CuP2 (P21/c, no. 14), +2.25% [010]/[001] shear strain; PBE; E(ε) − E(0): 1.931 meV/atom; tangential stress: 1.673 GPa
PbSe, sheet, +1% uniaxial strain in its plane, at right angles to a shortest lattice vector; GFN1-xTB (tight binding); E(ε) − E(0): 0.493 meV/atom; uniaxial stress (tension positive): 0.370 N/m
WVN2 (Pmm2, no. 25), +2.4% biaxial (001) strain at constant perpendicular cell length; SevenNet-l3i5 (machine-learned potential); E(ε) − E(0): 27.31 meV/atom; mean biaxial stress (tension positive): 17.05 GPa
Zr2HfN3 (Immm, no. 71), (100)-plane biaxial strain: -1%; PET-OMat-S (machine-learned potential); E(ε) − E(0): 3.340 meV/atom; mean biaxial stress (tension positive): -4.540 GPa
InGa2N3 (Cm), -2% uniaxial strain along [010]; PW91; E(ε) − E(0): 3.428 meV/atom; tension-positive uniaxial stress: -4.189 GPa
cubic ScN, -2.25% biaxial (001) strain at constant perpendicular cell length; PBEsol; E(ε) − E(0): 21.10 meV/atom; mean biaxial stress (tension positive): -13.91 GPa
HfTiO4 (Pc), -1% biaxial strain in the (001) plane; PBE; E(ε) − E(0): 2.440 meV/atom; mean biaxial stress (tension positive): -3.369 GPa
VNbTi2N4 (C2/m, no. 12), +1.6% biaxial (100) strain at constant perpendicular cell length; GFN1-xTB (tight binding); E(ε) − E(0): 7.479 meV/atom; mean biaxial stress (tension positive): 8.343 GPa